Compound; Symmetry; System; Method; Density of states within about 0.2 eV of the Fermi level [states/eV per atom]
TiMoS2Te2; P3m1; +4.5% shear strain between [11-20] and [0001]; r²SCAN+rVV10; 0.244